Simulation summary

When a neutral gallium-on-calcium antisite defect in CaGaPt (P-6m2) (simulation box of 36 atoms) is calculated with r2SCAN+SOC, the density of states within about 0.4 eV of the Fermi energy is 0.502 states/eV per atom.
When Nb substituting for Ta in Ta2PdSe6 (C2/m) (1 in 6) is calculated with rev-vdW-DF2, the density of states within about 0.4 eV of the Fermi energy is 0.216 states/eV per atom.
When the (010) HgI<sub>4</sub>SnTl<sub>2</sub> surface (C2/m) (9.3-Å-thick slab) is calculated with GGA-PBEsol, the valence band maximum below the vacuum level is 5.44 eV.
When YNi4Ga6 (P-6m2) is calculated with r²SCAN, the lattice parameter along the a axis is 6.867 Å and the cell parameter along the c axis is 3.896 Å.
When the (001) surface of HfFe4Ge6 (I-42m) (13.0 Å film) is calculated with LAK (remark: doubtful: it includes the strain energy of another functional's geometry), the surface energy σ is 1.73 J m⁻².
We ran r²SCAN on the (11-20) B<sub>2</sub>Ga<sub>2</sub>InSb<sub>5</sub> surface (R3m) (4.1-Å-thick slab) and found that its mean distance to the closest neighbouring atom is 2.385 Å, its slab thickness d between the centres of the outermost atoms is 3.163 Å and its shortest nearest-neighbor distance is 2.188 Å.
We ran GGA-PBEsol on Co<sub>4</sub>MoNb (P-3m1) and found that its enthalpy of formation is -0.11 eV per atom.
When the (001) anti-PbCl2-type caesium sulfide surface (15.4-Å-thick slab) is calculated with PET-OMat-S (machine-learned potential), the surface energy σ is 0.13 J m⁻².
When a molybdenum-on-chromium substitution in BaCr<sub>2</sub>K<sub>2</sub>O<sub>8</sub> (R-3m) (1 out of 4) is calculated with r²SCAN, the lattice parameter along the a axis is 5.787 Å, the cell parameter along the c axis is 21.50 Å, the ⟨d⟩ from the doped site to its 4 NNs is 1.768 Å and the volume change per atom is 2.553 %.
We ran r²SCAN on Fe<sub>5</sub>Sn (C2/m) and found that its calculated bandgap is 0.00 eV.
We ran HSE on Sb substituting for P (3-fold site) in MgP2 (Cmce) (1 in 48) and found that its lattice parameter along the a axis is 7.452 Å, its lattice constant b is 8.374 Å, its cell parameter along the c axis is 10.87 Å, its ⟨d⟩ from the doped site to its 2 NNs is 2.466 Å and its volume change per atom is 1.118 %.
When GaLaPt<sub>2</sub> (P6<sub>3</sub>/mmc) is calculated with GGA-PBEsol, the enthalpy of formation is -0.96 eV per atom.
We ran r²SCAN on Hf substituting for W in WAl5 (P6322) (1 in 6) and found that its lattice parameter along the a axis is 4.894 Å, its cell parameter along the c axis is 8.901 Å, its ⟨d⟩ from the doped site to its 12 NNs is 2.831 Å and its volume change per atom is 1.840 %.
We ran SevenNet-0 (machine-learned potential) on a cadmium-on-palladium substitution (site 6 of 7) in B<sub>2</sub>Pd<sub>13</sub> (P-1) (1 out of 26) and found that its substitution energy E<sub>sub</sub> is -0.39 eV.
When the (10-11) F<sub>6</sub>Mn<sub>2</sub>Sr surface (P-31m) (10.5-Å-thick slab) is calculated with r2SCAN+rVV10 (remark: doubtful: it includes the strain energy of another functional's geometry), the surface energy σ is 0.57 J m⁻².
When the (100) facet of germanium disulfide (GeS<sub>2</sub>) (Fdd2) (6.4-Å-thick slab) is calculated with r²SCAN, the surface energy σ is 0.46 J m⁻².